According to HSE06, Cu2ZnAsS4 (I-42m) has a DOS near EF (about ±0.4 eV) of 0.253 states/eV per atom.
According to r2SCAN, Ni8Co3 (C2/m, #12) has a DOS near EF (about ±0.4 eV) of 0.969 states/eV per atom, a near-EF spin polarization of -71.87 % and a largest on-site spin moment of 1.991 μB.
At the SOGGA level, magnesium incorporated on the manganese sublattice (site 1 of 2) in Mn2W (P63/mmc, #194) (substitution level 1/24) shows a DOS near EF (about ±0.4 eV) of 1.258 states/eV per atom.
At the PBEsol level, Y substituting for La (next to 12 Al and 4 Ga) in La2GaAl7 (P4mm) (1 in 8) shows a DOS near EF (about ±0.4 eV) of 0.456 states/eV per atom.
At the r2SCAN level, AlCu3Ag4 (R3m, #160) shows a DOS near EF (about ±0.4 eV) of 0.272 states/eV per atom.
According to HSE06, a substitutional aluminum impurity in 2H-elemental silver (substitution level 1/36) (remark: doubtful) has a DOS near EF (about ±0.4 eV) of 0.205 states/eV per atom.
According to MS-PBEl, Ge substituting for Al in V3Al (Pm-3n) (25% Ge) has a DOS near EF (about ±0.4 eV) of 1.265 states/eV per atom, a near-EF spin polarization of -13.42 %, a total magnetization of the cell of 5.516 μB and a largest on-site spin moment of 0.376 μB.
According to LDA, Cu2MgO4 (Imma, #74) has a DOS near EF (about ±0.4 eV) of 0.760 states/eV per atom and a largest on-site spin moment of 0.001 μB.
According to PBEsol, a neutral Cs interstitial in CsMnVCl6 (P312) (27-atom cell) has a DOS near EF (about ±0.4 eV) of 0.426 states/eV per atom, a near-EF spin polarization of 100 %, a total magnetization of the cell of 22 μB and a largest on-site spin moment of 4.442 μB.
At the SOGGA level, Sr2Pt4Ga3Si (C222) shows a DOS near EF (about ±0.4 eV) of 0.450 states/eV per atom.
At the HSEsol level, In substituting for Al (site 3 of 4) in Ti3Al7 (P-1) (1 in 21) shows a DOS near EF (about ±0.4 eV) of 0.344 states/eV per atom.
According to SOGGA, rubidium incorporated on the barium sublattice in In2Ag2MgBa (C2/m, #12) (substitution level 1/4) has a DOS near EF (about ±0.4 eV) of 0.474 states/eV per atom.
At the HISS level, neutral antisite aluminum on the magnesium sublattice (10-fold site) in Al4Mg8Ba (I4/mmm, #139) (52-atom host supercell) shows a DOS near EF (about ±0.4 eV) of 0.325 states/eV per atom.
According to PBEsol, Mo5Ta2C3N4 (P-6m2, #187) has a DOS near EF (about ±0.4 eV) of 0.408 states/eV per atom.
According to r2SCAN, a neutral Si vacancy (site 1 of 6) in VMoPt4Si6 (Pm) (24-atom cell) has a DOS near EF (about ±0.4 eV) of 0.380 states/eV per atom.
According to r2SCAN, a neutral barium vacancy (12-fold site) in V2Ba2O5 (P4/mmm, #123) (36-atom host supercell) has a DOS near EF (about ±0.4 eV) of 0.457 states/eV per atom, a near-EF spin polarization of 85.23 % and a total magnetization of the cell of 12.88 μB.
According to PBEsol, neutral antisite copper on the magnesium sublattice in Cu3Pd3Mg2 (Pmmm, #47) (32-atom host supercell) has a DOS near EF (about ±0.4 eV) of 0.290 states/eV per atom.
According to HISS, germanium incorporated on the niobium sublattice in 2H-niobium disulphide (substitution level 1/8) (remark: doubtful: the cells may differ in a second way, such as a distortion that only some of them made, so their differences needn't come from the stated change) has a DOS near EF (about ±0.4 eV) of 0.369 states/eV per atom.
According to MS-PBEl, a neutral Sr vacancy in SrPt3Si2 (P63/mmc) (36-atom cell) (remark: doubtful) has a DOS near EF (about ±0.4 eV) of 0.417 states/eV per atom.
At the r2SCAN level, PdNi3Ge4 (Cc, #9) shows a DOS near EF (about ±0.4 eV) of 0.306 states/eV per atom and a ΔE_mix vs. Pnma NiGe and Pnma PdGe of 27.33 meV per atom.
According to HSE06, niobium incorporated on the manganese sublattice in manganese distannide (MnSn2) (I4/mcm, #140) (substitution level 1/8) has a DOS near EF (about ±0.4 eV) of 0.426 states/eV per atom, a near-EF spin polarization of -19.01 %, a total magnetization of the cell of 25.15 μB and a largest on-site spin moment of 4.111 μB.
At the r2SCAN level, W6IrCo (Pm-3) shows a DOS near EF (about ±0.4 eV) of 0.888 states/eV per atom, a near-EF spin polarization of -5.61 % and a largest on-site spin moment of 1.673 μB.
At the r2SCAN level, the neutral palladium self-interstitial in Pd9SrBa2 (C2/m, #12) (36-atom host supercell) (remark: doubtful: the average over energy may be far from the value at the Fermi level itself, and can even change the other way) shows a DOS near EF (about ±0.4 eV) of 0.651 states/eV per atom.
According to r2SCAN, a neutral aluminum vacancy (12-fold site) in Al5CoSc (P4/mmm, #123) (28-atom host supercell) has a DOS near EF (about ±0.4 eV) of 0.357 states/eV per atom.
At the PBEsol level, Pd2TeSe2S (P21, #4) shows a DOS near EF (about ±0.4 eV) of 0.371 states/eV per atom.
According to HISS, a neutral ruthenium vacancy in Ru2LaSiAs (I4mm, #107) (25-atom host supercell) has a DOS near EF (about ±0.4 eV) of 0.336 states/eV per atom.
According to HISS, a neutral Mg vacancy in Mg2ZnGa9 (P4/mmm) (24-atom cell) has a DOS near EF (about ±0.4 eV) of 0.300 states/eV per atom.
According to PBEsol, Mn substituting for V (site 3 of 3) in Ti4V3C3N4 (R3m) (11.1% Mn) has a DOS near EF (about ±0.4 eV) of 0.483 states/eV per atom, a near-EF spin polarization of 0.12 %, a total magnetization of the cell of 2.448 μB and a largest on-site spin moment of 2.240 μB.
At the LDA level, fluorine incorporated on the oxygen sublattice (site 1 of 2) in CuIr2O6 (P42/mnm, #136) (substitution level 1/24) shows a DOS near EF (about ±0.4 eV) of 0.674 states/eV per atom.
At the LDA level, Sn3Si2 (Imma) shows a DOS near EF (about ±0.4 eV) of 0.094 states/eV per atom.
According to vdW-DF-cx, Al3NiCo2 (P3m1, #156) has a DOS near EF (about ±0.4 eV) of 0.714 states/eV per atom, a near-EF spin polarization of -36.10 % and a largest on-site spin moment of 1.256 μB.
According to HSE06, AmAs (Fm-3m, #225) has a DOS near EF (about ±0.4 eV) of 0.935 states/eV per atom, a near-EF spin polarization of 79.00 % and a largest on-site spin moment of 6.073 μB.